formula; space group; case; theory; remark; result
HgTe; No. 62; carriers: electrons; HSE06 hybrid DFT; -; "minimum eigenvalue of the electron effective mass tensor at the HSE06 level 0.12 m₀; HSE06 conduction-band effective mass in the heavy-mass direction 0.91 m₀; assured electron density-of-states effective mass (HSE06) 0.83 m₀; electron Fermi-surface complexity factor calculated with the HSE06 hybrid functional 7; assured electron Fermi-surface complexity factor Nv*K* at the HSE06 level 7; minimum same-k energy spacing from the lowest conduction band to the next near the conduction band minimum in HSE06 0.03 eV"
cubic perovskite SrNbO₃ (100); No. 221; -; r2SCAN meta-GGA; -; surface energy σ 1.3 J/m2
AgCrOF4; P4/n; -; r2SCAN meta-GGA; -; net magnetization 0.0 μB/atom
YZr2N3; P-3m1; -; r2SCAN meta-GGA; -; atomic volume 13 Å^3/atom
Ta3NbC4; Pm-3m; -; r2SCAN meta-GGA; -; "current spin polarization (I_maj − I_min)/(I_maj + I_min) 0.00 %; smallest principal value of the plasma frequency tensor 7.94 eV; maximum directional plasma frequency ωp,max 7.94 eV; resistivity scaling figure of merit ρ0 × λ 7.3 10⁻¹⁶ Ω m²; resistivity–mean free path product along the most favorable axis 7.3 10⁻¹⁶ Ω m²; ρ0λ along the worst transport axis 7.3 10⁻¹⁶ Ω m²"
LiAuSb; F-43m; (311) surface; r2SCAN meta-GGA; -; surface energy σ 0.3 J/m2
La₃InPo₆; No. 36; -; HSE06 hybrid DFT; -; calculated E_gap 1.1 eV
Fe2Pd; Fd-3m; (311) surface; r2SCAN meta-GGA; -; surface energy σ 2.0 J/m2
AgCuZn₂Au₂Si₂Te₈; No. 1; -; r2SCAN meta-GGA; -; atomic volume 29 Å^3/atom
Zr₅ReOs₄; No. 166; -; r²SCAN, at 300 K with vibrations; -; vibrationally corrected r²SCAN volume at 300 K 17.68 Å^3/atom
Mg₂PdAgGeSb; No. 25; -; r²SCAN+rVV10; -; "optical transmission window width above the lowest-energy plasmon 0.00 eV; width of the spectral range with hyperbolic behavior 0.00 eV; C* value in CIELAB colour space 47; L* 55; redness (a*) 45; CIELAB b* -16"
TiSn₂O₄; No. 135; -; r2SCAN meta-GGA; -; "density 5.38 g/cc; energy above the lowest-energy combination of other phases 22 meV atom⁻¹; cohesion energy 5.43 eV/atom"
Rb₈In₂₇Sb₁₉; No. 5; -; r²SCAN+rVV10; -; "elastic shear modulus 15 GPa; Young's modulus 40 GPa"
Bi₂O₃; No. 220; -; HSE06 hybrid DFT; -; "electron Fermi-surface complexity factor calculated with the HSE06 hybrid functional 2.9; minimum eigenvalue of the electron effective mass tensor at the HSE06 level 4.33 m₀; HSE06 conduction-band effective mass in the heavy-mass direction 4.33 m₀; minimum same-k energy spacing from the lowest conduction band to the next near the conduction band minimum in HSE06 0.01 eV; assured electron Fermi-surface complexity factor Nv*K* at the HSE06 level 2.9; assured electron density-of-states effective mass (HSE06) 8.87 m₀"
ScB₄; No. 127; -; r2SCAN meta-GGA; -; "elastic shear modulus 105 GPa; Young's modulus 265 GPa"
K₂PrSbS₄; No. 8; -; HSE06 hybrid DFT; 4f levels left out; "calculated direct gap Eg^dir 2.23 eV; calculated Eg^SOC 1.38 eV"
ScNb₂N₂; No. 166; -; r²SCAN+D4; -; "density 6.86 g/cc; electronic DOS g(EF) 0.345 per eV per atom"
LaTa₃O₉; No. 62; -; HSE06 hybrid DFT; -; ΔEf -3.1 eV/atom
B1 ScP; -; -; r2SCAN meta-GGA; -; net magnetization 0.0 μB/atom
Ni₂Al₃Ge; No. 62; -; r2SCAN meta-GGA; -; "density 5.09 g/cc; energy above the lowest-energy combination of other phases 92 meV atom⁻¹; cohesion energy 4.43 eV/atom; electronic DOS g(EF) 0.36 per eV per atom"
Y₄Co₃Ga₁₆; No. 123; -; r²SCAN, quasi-harmonic to first order; -; "r²SCAN orientation-averaged coefficient of linear thermal expansion at 300 K 12.8 ppm/K; average linear thermal expansion coefficient from 300 to 1000 K calculated with r2SCAN 13.4 ppm/K; average Grüneisen parameter at 300 K (r2SCAN) 1.58; r2SCAN thermal pressure coefficient at 300 K 3.63 MPa/K"
schafarzikite-type ZnSb₂O₄ (100); -; -; r²SCAN+rVV10; -; surface energy σ 0.6 J/m2
Ba₃La(BO₃)₃; No. 148; -; PBE0; -; ΔEf -3.0 eV/atom
LiAl2AsS2; I-4m2; -; r2SCAN meta-GGA; -; bulk modulus K 56 GPa
Rb₈AuIn₁₁; No. 167; -; r2SCAN meta-GGA; -; "density 4.40 g/cc; energy above the lowest-energy combination of other phases -4 meV atom⁻¹; cohesion energy 2.08 eV/atom"
Sc₃B₄Se; No. 187; -; DFT (PBEsol); -; bulk modulus K 164 GPa
NH₃OF₄; No. 1; -; r²SCAN+rVV10; -; net magnetization 0.0 μB/atom
VGe; No. 63; no spin; r2SCAN meta-GGA; -; atomic volume 16 Å^3/atom
NiB₄O₇; No. 216; -; r²SCAN+U; -; net magnetization 0.0 μB/atom
V2MoC3; P63/mmc; spin-orbit: if heavy; phonons alone in r²SCAN, at 300 K; -; "phonon-limited electrical resistivity at 300 K 21.96 uOhm cm; electronic mean free path ℓ at T = 300 K from r²SCAN, with any spin–orbit coupling correction included 9.0 nm"
MgBeSn2P4; I-4; -; a thermal average over PBEsol's bands (fitted to HSE06's, with spin-orbit coupling); -; electron conductivity effective mass (HSE06) 0.300 m₀
LiMoAsO4F2; P21212; -; DD-r²SCANH with spin-orbit coupling; -; DD-r2SCANH minimum direct gap minus fundamental gap 0.26 eV